DFT results

Compound & Case & Method & Remark & Result \\
\hline
Ru(0001) with 1.0 O/nm² on the terrace & etch step *Ru + *O → RuO(g) (the Ru is an adatom, and takes O from the terrace), simulation cell with a 1.01 nm² cross-section parallel to the surface & rev-vdW-DF2//r2SCAN+rVV10 & not checked against measurements; its electronic state is in doubt & ΔE_rxn before desorption of the products 0.18 eV; energy of reaction forming the adsorbed product, lowest-energy structure found -0.03 eV \\
otherwise clean Si(001)-2×1 & reaction Cl* + H* → HCl(g) (recombinative desorption) at neighbouring atoms of two dimers in one row (Ge-Cl and Ge-H), 2.36 nm² cell & r2SCAN+rVV10 & not checked against measurements; a state with two lone dangling bonds may have a lower, spin-polarized form & reaction energy including product desorption 1.86 eV; energy of reaction to the adsorbed products (desorption not included) 1.43 eV; E_des (product) 0.42 eV \\
the reaction COH* → OH* + C* on Ru/Si-terminated CsCl-type RuSi(110) & - & optB88-vdW//rev-vdW-DF2 & not checked against measurements & Δ_rE for separately adsorbed species -0.42 eV \\
dissociation of adsorbed Mo(CO)3 into adsorbed Mo(CO)2 and CO on the Si-terminated Mo3Si(110) surface & - & rev-vdW-DF2 & this method puts whole depositions too far uphill & Δ_rE for separately adsorbed species 0.25 eV \\